First-principles data

r²SCAN gives an O atom (bonded to 1 In, 1 Ga and 1 Zn; to 1 In, 1 Ga and 2 Zn without the defect; 3.29 Å from the defect) at an O vacancy holding one H (charge +1; as H on metal; the missing O was bonded to 3 In; nearest metals In at 2.1 Å, In at 2.3 Å, In at 2.5 Å, In at 3.1 Å and In at 3.2 Å) in In-Ga-Zn oxide (amorphous, 4:1:1 metal atomic ratio) (remark: such values missed their lab check; a learned potential made the glass) a ¹⁷O QCC (C_Q) of -3.00 MHz and a ηQ of 0.71. r²SCAN+rVV10 predicts that one K atom on suspended single-layer 1H-MoTe2 containing one Mo vacancy (remark: this method missed its lab check) has an adsorption energy at the most stable site, relative to the isolated atom (positive = bound) of 2.47 eV, a ΔETS for atom permeation, referenced to the gas-phase atom of 0.43 eV, an energy at the most stable site relative to bulk K of -1.55 eV, an energy change on moving one K atom from the bulk to the transition state for crossing the sheet of 1.35 eV, an energy of the lowest-energy site referenced to the adatom on the pristine sheet of -0.95 eV and an energy change from an adatom on the pristine sheet to the transition state for crossing the sheet of 1.94 eV. r²SCAN predicts that a Re interstitial in MoN [Pnma] has a Re Bader charge of 0.79 e, a Re magnetic moment of 0 Bohr magnetons, a trace of the relaxation volume tensor of 23.2 Å3, a minimum Re-N distance of 1.90 Å and a minimum Re-Mo distance of 2.47 Å. RPBE//rev-vdW-DF2 gives RuF4 adsorbed on Al-terminated RuAl(100) precovered with 7.4 C per nm² (1.07 nm² cell) (remark: the same calculation in rev-vdW-DF2 missed its lab check on clean surfaces; the surface itself rearranges; the layer rearranges into a lower form than its reference; the search may have missed a lower arrangement of the layer) a chemisorption or physisorption energy (negative if bound) of -6.56 eV and a shift in adsorption energy vs. the clean surface (positive if weaker) of 0.58 eV. rev-vdW-DF2 with HSE06 band edges gives a Cr interstitial in α-BeO (using elemental reference phases for the atomic chemical potentials) (remark: a lower state may be missing; an unsure finite-size correction; not checked against measurements) an E_form (EF at midgap) of 10.11 eV and a lowest-formation-energy charge state at midgap of 2 e. transition-state theory on rev-vdW-DF2//r²SCAN+rVV10 gives the reaction O-H* + BH3 → O-BH2* + H2 (first ligand exchange) on α-cristobalite SiO2(101) with 4.9 single silanols per nm² (1.63 nm² cell) (remark: r2SCAN+rVV10 missed its lab check on barriers) a log10 of the reaction rate per free site (s⁻¹) from the gas phase at 1 Torr and 100 °C of 1.5, a log10 of the reaction rate per free site (s⁻¹) from the gas phase at 1 Torr and 200 °C of 1.4, a log10 of the reaction rate per free site (s⁻¹) from the gas phase at 1 Torr and 300 °C of 1.3, a log10 of the reaction rate per free site (s⁻¹) from the gas phase at 1 Torr and 400 °C of 1.2, a log10(kf/s⁻¹) at 100 °C starting from the adsorbed pre-reaction complex of 2.2 and a log10(kf/s⁻¹) at 200 °C starting from the adsorbed pre-reaction complex of 4.2. RPBE//rev-vdW-DF2 predicts that the Si2Cl6 adsorbate on the silicon-terminated (10-12) face of NbSi2 already covered by 13.7 additional silicon atoms per square nanometer (in-plane cell area 1.53 nm²) (remark: the same calculation in rev-vdW-DF2 missed its lab check on clean surfaces; the layer has a lower arrangement that the search missed) has a chemisorption or physisorption energy (negative if bound) of 0.39 eV and a shift in adsorption energy vs. the clean surface (positive if weaker) of -0.04 eV. ωB97M-V/C-PCM//B3LYP-D4 predicts that the aqueous cleavage of the In-O bond of In(OH)2(H2O)-OSn(OH)3 (a cluster model of an oxide of In, Ga, Zn or Sn, such as IGZO or ITO) by H3PO4 (explicit solvation by 3 further H2O, 1 mol dm⁻³ etchant, mechanism in which the metal first coordinates the new ligand) (remark: this method missed its lab check; the metal has fewer neighbors than in many solids, so may react far more easily than its film; the metal may hold too few waters; ωB97M-V's barriers on metals are below measured ones; forms with a further bridge, which can be much lower, were left out) has a free energy of activation ΔG_act (25 °C, max. rise from reactants or any prior minimum) of 27.0 kJ mol⁻¹ and a base-10 logarithm of the per-bond Eyring rate in s⁻¹ at 25 °C and an etchant concentration of 1 mol L⁻¹ of 8.1. r²SCAN with half a core hole gives an O atom (neighbours Ga at 1.86 Å (which has 4 O), In at 2.09 Å (5 O), In at 2.21 Å (6 O)) in low-density amorphous InGaZnO4 (4.75 g/cm³) (defect-free, melt-quenched sample 8, broadened by 1 eV, energy scale aligned to the experimental peak of ZnO) (remark: such values missed their lab check; a learned potential made the glass) a leading-edge position of the O K-edge XAS at σ_abs = 0.25 Mb of 531.34 eV, an intensity-weighted mean energy of the O K-edge absorption (528–548 eV) of 538.47 eV, an oxygen K-edge absorption peak energy (1st of 3 peaks) of 534.2 eV, an energy position of oxygen K-edge XANES peak 2 of 3 of 535.7 eV and an energy of the 3rd of 3 peaks in the O K-edge XAS spectrum of 538.4 eV. HSE06-D3(BJ)//r²SCAN+rVV10 with a ωB97M-V cluster correction predicts that the etch step (*C)3CH + NF2(g) → (*C)3C• + NHF2(g) (NF2• taking H) on H-covered diamond(111) at 1 monolayer (H : top C = 1:1) (simulation cell of 0.88 nm²) (remark: r2SCAN+rVV10 missed its lab check on barriers; a state is metallic, and so sensitive to the k-mesh; its electronic state is in doubt; semilocal DFT tends to lower or remove radicals' barriers) has an activation energy Ea with respect to the adsorbed reactant state of 1.15 eV and an overall activation energy (maximum energy rise from any state to any later state, desorption included) of 1.26 eV. HSE06 ΔSCF on r²SCAN geometries predicts that a Ga atom (neighbours O at 1.84, 1.85 and 1.92 Å; H at 1.55 Å; nearest metal Ga at 2.99 Å; 1.55 Å from the defect) at an O vacancy holding one H (charge -1; as H on metal; the missing O was bonded to 1 In, 1 Ga and 1 Zn; nearest metals Ga at 1.7 Å, In at 2.2 Å, Zn at 2.4 Å, Zn at 3.1 Å and Zn at 3.2 Å) in amorphous In-Ga-Zn oxide (In:Ga:Zn = 1:1:2) (remark: not checked against measurements; a learned potential made the glass; it may ionize in a larger cell; metals trap two of the electrons, and in HSE06 such forms are almost never as stable as charge +1; without the cell's charged background, about 0.2 eV higher per unit of positive charge) has an EB(Ga 2p) − ⟨EB(Ga 2p, defect-free film)⟩ of -0.22 eV. ωB97M-V//ωB97X-D3(BJ) predicts that an intermediate of the gas-phase protolysis Rh(hfac)(CO)2 + (CH3)2NNH2 → Rh(CH3N(CH3)NH)(CO)2 + Hhfac (singlet, whose only reacting bonds are the old H-N and the new Rh-N; Hhfac: hexafluoroacetylacetone (enol), hfac: hexafluoroacetylacetonate) (remark: not checked against measurements) has a ΔH(298 K) relative to separated reactants of 9.4 kJ mol⁻¹.